Calculated properties

Within r2SCAN ΔSCF on r2SCAN+rVV10 geometries, a surface Ga atom (bonded to 4 O, and to C of the adsorbate; 1.6 Å below the adsorbate-free surface's top heavy atom) beside intact adsorbed (3-dimethylaminopropyl)dimethylindium on bare amorphous InGaZnO4 (coverage 0.86 per nm²) (remark: its lab check passed, but had no case like this; one small patch, and a learned potential made the glass; partly dissociated, with a bond stretched by over 18%; its calibration, in a metal, may not carry over; at best metastable, as a reacted form is lower) is found to have a Ga 2p3/2 BE (vs. E_vac of the adsorbate-free surface, one-point calibration to experiment) of 1122.52 eV.